Simulation summary

1. Bi3AsSe6 [R3m]: DFT (LDA) formation energy -0.3 eV atom⁻¹
2. Pt7Au [Fm-3m]: GFN1-xTB (tight binding) (remark: without LO-TO splitting) maximum zone-center phonon frequency (no LO-TO splitting) 159 cm^-1